Computed values

We ran DFT (PBEsol) on a neutral vacant O site (next to 4 Mg and 2 Zn) in Mg3O4Zn [#221] (32-atom host supercell, chemical potentials taken from the elemental phases) and found that its E_form is 5.61 eV.

When a neutral W-on-Ti antisite in Al6TiW [#123] (32-atom host supercell, chemical potentials taken from the elemental phases) is calculated with DFT (PBE), the E_form is 1.08 eV.

We ran PET-OMat-S (machine-learned potential) on a neutral native Al interstitial in AlAs3Ga2 [#115] (24-atom host supercell, chemical potentials taken from the elemental phases) and found that its E_form is 2.60 eV.

When a neutral vacant Si site in GeO8Si2Sn [#65] (24-atom host supercell, chemical potentials taken from the elemental phases) is calculated with DFT (PBE), the E_form is 12.82 eV.